DFT results

DD-PBE0 on HSE06 geometries gives C on Al's site next to interstitial H in alpha-Al2O3 (space group R-3c) (charge -1, spin 1/2, about C1 symmetry, nucleus: Al with 6 O at 1.77 to 2.04 Å, 2.79 Å from the atom with the most spin) (remark: this charge is never the stable one; the isotropic part lacks core polarization) an isotropic ²⁷Al hyperfine coupling a of 25.3 MHz and an axial ²⁷Al hyperfine coupling b (A∥ = a + 2b) of 2.04 MHz.